Calculated properties

According to r2SCAN, Sr2InVO6 in Fm-3m (sheared by +2.25% between the [110] and [001] axes) (remark: doubtful) has an electron band mass of 2.30 m_e.
At the r2SCAN level, YSc3GaN5 in R3m (lattice parameters set to YSc3InN5 values) shows an electron band mass of 0.35 m_e.
At the vdW-DF level, GeSi2N4 in P2_1/m (+2% (001) biaxial strain) shows an electron band mass of 0.49 m_e.
According to r2SCAN, Al3As2Sb in P3m1 (+1% (10-10) biaxial strain) has an electron band mass of 0.34 m_e.